non-crystalline In–Ga–Zn oxide with [In]:[Ga]:[Zn] = 1:1:4, O atom (bonded to 1 Ga and 3 Zn; 3.14 Å from the defect) at an O vacancy (charge 0; the missing O was bonded to 1 Ga and 3 Zn; nearest metals Zn at 1.5 Å, Ga at 1.6 Å, Zn at 2.2 Å, Zn at 2.6 Å and Zn at 2.8 Å) by HSE06 on r2SCAN geometries (remark: such values missed their lab check; a learned potential made the glass; includes a lasting rearrangement of the glass) → ¹⁷O quadrupolar coupling constant C_Q 3.15 MHz
Zn and Sn co-doped wurtzite GaN (12.5% and 12.5% of cation sites, respectively), stress-free, one quasi-random Ga36Zn6Sn6N48 cell by DFT-LDA (remark: the same calculation in r2SCAN+rVV10 missed its lab check) → ion-clamped dielectric constant perpendicular to c 6.51, electronic dielectric constant along [0001] 6.81
amorphous phase of InGaZnO<sub>4</sub> (3 K/ps quench), O atom (bonded to 2 In and 2 Zn; to 1 In and 2 Zn without the defect; 3.79 Å from the defect) at an O vacancy holding one H (charge +1; as H on metal; the missing O was bonded to 2 Ga and 1 Zn; nearest metals Ga at 1.7 Å, Zn at 1.8 Å, Ga at 2.1 Å, Zn at 3.6 Å and In at 3.6 Å) by HSE06 on r2SCAN geometries (remark: such values missed their lab check; a learned potential made the glass; includes a lasting rearrangement of the glass) → ¹⁷O quadrupolar coupling constant C_Q -2.32 MHz
regular C-C bond near the SiO<sub>2</sub>/4H-SiC interface (polar faces, model 4), 1.1 Å into the 4H-SiC from interface 1, the Si face, (0001), of 4H-SiC against SiO2, total charge 0, reaction: C-C + NH3 → C-NH2 + H-C by r2SCAN+rVV10 + transition-state theory with a kT/h prefactor (remark: one path at one site in one model; not checked against measurements) → log₁₀ of the forward reaction rate (s⁻¹) including zero-point energy at 125 °C -26.8, log₁₀ of the forward reaction rate (s⁻¹) including zero-point energy at 400 °C -10.3, log10(k<sub>reverse</sub> [s⁻¹]) at 125 °C, incl. ZPE -10.2, log10(k<sub>reverse</sub> [s⁻¹]) at 400 °C, incl. ZPE -0.5
the gas-phase dissociation RhCp(CO)(CNMe)⁺ → Rh(CO)(CNMe)⁺ + Cp, CNMe: methyl isocyanide by ωB97M-V//ωB97X-D3(BJ) (remark: not checked against measurements; a ground state's spin is unsure) → ΔE<sub>diss</sub>(0 K) 3.80 eV
amorphous Al2O3 between Mo(110) electrodes with 6.2 more O per nm², Mo atom (bonded to 1 O at 2.21 Å, 8 Mo at 2.53 to 3.30 Å and 1 Al at 2.78 Å; 2.0 Å from the defect's centre; in the electrode's outer plane) at an O vacancy (1.2 Å outside the electrode's outer plane) in a stack by r2SCAN ΔSCF (remark: atoms' shifts narrowly missed their lab check; one small model of the interface; the stack has a lower, rebuilt form) → defect-induced shift in the Mo 3d binding energy of the same atom -0.29 eV
clean Cu<sub>2</sub>O(111) surface, surface O atom (bonded to 4 Cu; 2.5 Å below the surface's top heavy atom; one of 4 alike) by r2SCAN ΔSCF on r2SCAN+rVV10 geometries (remark: its lab check passed, but had no case like this; another termination may be more stable; the surface is metastable, as it has a lower form) → O 1s BE (vs. E<sub>vac</sub>, one-point calibration to experiment) 535.58 eV, O 1s relative binding energy (substrate line set to zero) -0.16 eV, O 1s initial-state shift vs. the substrate line -0.09 eV, final-state relaxation term in BE(O 1s) − BE(substrate O 1s) -0.07 eV
gas-phase dissociative electron attachment e⁻ + RuCpH(CO)2 → RuH(CO)2⁻ + Cp by ωB97M-V//ωB97X-D3(BJ) (remark: not checked against measurements) → thermodynamic threshold (T = 0 K) 2.99 eV
P21/c monoclinic phase of HfO<sub>2</sub> with Ba dopants at 3.12% of cation sites and charge-neutralizing O vacancies at 1.56% of sites, clamped to the polar phase's (001) plane at +1% biaxial strain, in its own lowest orientation, one quasi-random Hf31BaO63 cell by DFT (PBEsol) (remark: not checked against measurements) → energy referenced to the polar Pca21 film -42.6 meV per formula unit
amorphous SiO2 with 2.1 OSiMe3 and 2.1 OH per nm², surface C atom (bonded to 3 H and Si; 0.3 Å below the surface's top heavy atom; one of 9 alike) by r2SCAN on r2SCAN+rVV10 geometries (remark: one small patch, and a learned potential made the glass; the surface is metastable, as it has a lower form) → atoms-in-molecules (AIM) charge on C in the ground state -0.73 e, final-state Bader charge of C, including the core-hole charge -1.40 e, difference between the highest and lowest initial-state C 1s shifts of like atoms 0.21 eV
aqueous cleavage of the Ti-N bond of Ti(OOH)(OH)2-NHTi(OH)3 (a cluster model of titanium nitride in peroxide) by HF, 3 further explicit waters, etchant at 1 mol/L, a path on which the metal first binds the new group by r2SCAN-D4/SMD//B3LYP-D4 (remark: this method missed its lab check; the change with temperature is unreliable; the metal has fewer neighbors than in many solids, so may react far more easily than its film; the metal may hold too few waters; ωB97M-V's barriers on metals are below measured ones; forms with a further bridge, which can be much lower, were left out) → decadic logarithm of the Eyring–Polanyi rate per bond in s⁻¹ at 80 °C with etchant at 1 mol dm⁻³ 8.0
(2×2)-O/Ru(0001) (0.25 ML, hcp hollow), O atom (in O2; bonded to O, and to Ru of the surface) of reacted O3 (split into O (on Ru) and O2 (on Ru)), coverage 0.99 per nm² by r2SCAN on r2SCAN+rVV10 geometries (remark: other products may be lower) → atoms-in-molecules (AIM) charge on O in the ground state -0.39 e, final-state Bader charge of O, including the core-hole charge -0.31 e, change in adsorbate Bader electron population from the ground state to the core-hole state (overestimates electron transfer) 0.83